Crystal & Symmetry & System & Theory & Remark & Result \\
\hline
Lu$_{3}$FeSb & No. 221 & - & GGA-PBEsol & doubtful & mean distance to the nearest neighbour 2.666 Å \\
ZnPSe & No. 31 & lattice fixed to that of CoPSe & r²SCAN & - & mean distance to the nearest neighbour 2.156 Å; mean distance from the Zn site to its 6 nearest neighbours 2.345 Å \\
Sr$_{2}$Mg$_{2}$HfScAu$_{4}$ & No. 21 & lattice fixed to that of Sr$_{2}$Mg$_{2}$HfScPt$_{4}$ & r²SCAN & - & mean distance to the nearest neighbour 2.827 Å; mean distance from the Au site to its 5 nearest neighbours 2.706 Å \\
AlB$_{2}$N$_{2}$P & No. 119 & under uniaxial strain of +3% in the [110] direction, other dimensions fixed & r²SCAN & - & mean distance to the nearest neighbour 1.795 Å; shortest distance from B to its first shell of neighbours 1.744 Å; longest distance from B to its first shell of neighbours 1.921 Å \\
Janus SnSSe & P3m1 & +3% uniaxial strain along [11-20], other dimensions held & r2SCAN+D3(BJ) & - & mean distance to the nearest neighbour 2.617 Å; shortest distance from Sn to its first shell of neighbours 2.587 Å; longest distance from Sn to its first shell of neighbours 2.710 Å \\
CsKAuP & No. 40 & lattice fixed to that of RbKAuP & r²SCAN & - & mean distance to the nearest neighbour 2.880 Å; mean distance from the Cs site to its 15 nearest neighbours 3.727 Å \\
indium sulfide & No. 167 & +1% biaxial strain in (10-10), no Poisson relaxation & HSE & - & mean distance to the nearest neighbour 2.574 Å; shortest distance from In to its first shell of neighbours 2.572 Å; longest distance from In to its first shell of neighbours 2.731 Å \\
InGaPAs & No. 156 & lattice fixed to that of InAlPAs & r²SCAN & - & mean distance to the nearest neighbour 2.436 Å; mean distance from the Ga site to its 4 nearest neighbours 2.459 Å \\
1T-titanium ditelluride & No. 164 & lattice fixed to that of TaTe$_{2}$ & rVV10 & - & mean distance to the nearest neighbour 2.795 Å; mean distance from the Ti site to its 6 nearest neighbours 2.795 Å \\
BaRhIrAl$_{2}$ & No. 119 & lattice fixed to that of BaRhIrSn$_{2}$ & r²SCAN & - & mean distance to the nearest neighbour 2.704 Å; mean distance from the Al site to its 4 nearest neighbours 2.444 Å \\
CsLaSe$_{2}$O$_{8}$ & No. 164 & lattice fixed to that of CsLaS$_{2}$O$_{8}$ & r²SCAN & - & mean distance to the nearest neighbour 1.826 Å; mean distance from the Se site to its 4 nearest neighbours 1.636 Å \\
AuCd & No. 166 & lattice fixed to that of AuAg & r²SCAN & - & mean distance to the nearest neighbour 2.898 Å; mean distance from the Cd site to its 12 nearest neighbours 2.910 Å \\